- Cd4SnSTe4 (R-3m): r2SCAN-L average DOS within approximately ±0.2 eV of the Fermi level 0.139 states/eV per atom
- TaMoTiC₃ (P3m1, #156), at 12 GPa: DFT-PBEsol average DOS within approximately ±0.2 eV of the Fermi level 0.373 states/eV per atom
- CSe₂ (P3̄m1, #164): SOGGA11 average DOS within approximately ±0.2 eV of the Fermi level 0.574 states/eV per atom, mean Fermi speed 6.295 10⁵ m/s
- 1T-ZrTe₂, -1.6% uniaxial strain along [1-100]: HSE06+D3(BJ) average DOS within approximately ±0.2 eV of the Fermi level 0.154 states/eV per atom, mean Fermi speed 4.498 10⁵ m/s
- Mn2Fe5Co3 (P2/m): DFT (r2SCAN) average DOS within approximately ±0.2 eV of the Fermi level 0.930 states/eV per atom, DOS spin polarization near EF -32.28 %, maximum local spin moment 2.803 μ_B
- ZnTiLa₂As₂O₂ (P4̄m2, #115), -1.5% uniaxial strain along [100]: DFT (r2SCAN) average DOS within approximately ±0.2 eV of the Fermi level 0.487 states/eV per atom, elastic strain energy 1.763 meV atom⁻¹, σ_uniaxial (tensile > 0) -2.015 GPa
- NbCaBa₂S₆ (C2/m, #12): DFT-PBEsol average DOS within approximately ±0.2 eV of the Fermi level 0.555 states/eV per atom
- Ru₂MoNb₃ (P4/mmm, #123), +1% biaxial strain in the (001) plane: DFT (r2SCAN) average DOS within approximately ±0.2 eV of the Fermi level 0.733 states/eV per atom, elastic strain energy 3.927 meV atom⁻¹, average in-plane stress (σxx + σyy)/2 (tensile > 0) 4.144 GPa
- NiRuMoNb (F4̄3m, #216): DFT-PBEsol average DOS within approximately ±0.2 eV of the Fermi level 1.374 states/eV per atom, mean Fermi speed 2.188 10⁵ m/s
- L21 Co₂MnSi, -0.8% biaxial strain in the (001) plane: DFT-PBEsol average DOS within approximately ±0.2 eV of the Fermi level 0.303 states/eV per atom, mean Fermi speed 5.122 10⁵ m/s, DOS spin polarization near EF 95.89 %, maximum local spin moment 2.926 μ_B, elastic strain energy 1.328 meV atom⁻¹, average in-plane stress (σxx + σyy)/2 (tensile > 0) -2.537 GPa; vs measured: unstrained Co2MnSi (Heusler, Fm-3m): ordered moment = 3.57 μB (for Mn)
- CuGe₄Se₃Te₂ (I4mm, #107), at 3 GPa: optB88-vdW average DOS within approximately ±0.2 eV of the Fermi level 0.444 states/eV per atom
- MnMoP2 (P63/mmc): AM05 average DOS within approximately ±0.2 eV of the Fermi level 0.502 states/eV per atom, DOS spin polarization near EF -16.23 %, maximum local spin moment 1.445 μ_B
- Ni₂Fe₃ (P4/mmm, #123), -0.8% uniaxial strain along [100]: hybrid DFT (HSE06) average DOS within approximately ±0.2 eV of the Fermi level 0.444 states/eV per atom, DOS spin polarization near EF -57.58 %, maximum local spin moment 3.205 μ_B; vs measured: unstrained Fe0.6Ni0.4 (alloy, Fm-3m): ordered moment = 2.44 μB (polycrystal, for Fe, 298 K, disordered, neutron scattering)
- CrSeS (P3m1): SCAN+rVV10 average DOS within approximately ±0.2 eV of the Fermi level 0.482 states/eV per atom, mean Fermi speed 4.433 10⁵ m/s, DOS spin polarization near EF 52.98 %, maximum local spin moment 2.754 μ_B
- Tl₂CaSr₂As₄ (C2/m, #12): DFT-PBEsol average DOS within approximately ±0.2 eV of the Fermi level 0.124 states/eV per atom
- CoIr₄Zr₅ (P4/mmm, #123): vdW-DF average DOS within approximately ±0.2 eV of the Fermi level 0.875 states/eV per atom, DOS spin polarization near EF -2.73 %, maximum local spin moment 0.647 μ_B
- Au₆MnTi (C2/m, #12): r2SCAN+rVV10 average DOS within approximately ±0.2 eV of the Fermi level 0.446 states/eV per atom, DOS spin polarization near EF -0.50 %, maximum local spin moment 4.438 μ_B
- TiW2Al6 (C222), at 6 GPa: SOGGA average DOS within approximately ±0.2 eV of the Fermi level 0.770 states/eV per atom
- ZnNb₄ (Fmmm, #69), on the lattice of Nb4Au: DFT-PBEsol average DOS within approximately ±0.2 eV of the Fermi level 0.939 states/eV per atom
- FeWV₆ (Amm2, #38), +1% biaxial strain in the (001) plane: r2SCAN+rVV10 average DOS within approximately ±0.2 eV of the Fermi level 1.016 states/eV per atom, elastic strain energy 1.838 meV atom⁻¹, average in-plane stress (σxx + σyy)/2 (tensile > 0) 2.559 GPa
- RuZn7 (Fm-3m), +2% uniaxial strain along [001]: DFT-PBEsol average DOS within approximately ±0.2 eV of the Fermi level 0.481 states/eV per atom, σ_uniaxial (tensile > 0) 2.208 GPa
- Sn₂Te₂Se (Cmc2₁, #36): hybrid DFT (HSE06) average DOS within approximately ±0.2 eV of the Fermi level 0.400 states/eV per atom
- AlNi₄Y₂Ge₃ (P4̄m2, #115), +3% uniaxial strain along [100]: r2SCAN+rVV10 average DOS within approximately ±0.2 eV of the Fermi level 0.573 states/eV per atom
- Ni₃Pt₄Pd (I4/mmm, #139): DFT (r2SCAN) average DOS within approximately ±0.2 eV of the Fermi level 0.861 states/eV per atom, DOS spin polarization near EF -54.46 %, maximum local spin moment 1.033 μ_B